Simulation summary

| formula | symmetry | method | remark | ΔEf [eV per atom] |
|---|---|---|---|---|
| TaNb5As6 | P-6m2 | PET-OMAD-S (machine-learned potential) | - | -0.72 |
| TaMoCN | P3m1 | WC | doubtful: it includes the strain energy of another functional's geometry | -0.69 |